DFT results

r2SCAN+rVV10 predicts that rhombohedral SnSb$_{3}$ (space group R$\bar{3}$m, rhombohedral) has a compression modulus of 35 GPa.
DFT (r2SCAN) predicts that tetragonal NbTi$_{2}$Si (space group P4$_{2}$/n, tetragonal) has a compression modulus of 156 GPa.
r2SCAN+rVV10 gives orthorhombic FeBiRa$_{2}$S$_{5}$ (space group Pnma, orthorhombic) a compression modulus of 33 GPa.
DFT (r2SCAN) predicts that hexagonal In$_{3}$Pd$_{2}$Gd$_{3}$ (space group P$\bar{6}$2m, hexagonal) has a compression modulus of 77 GPa.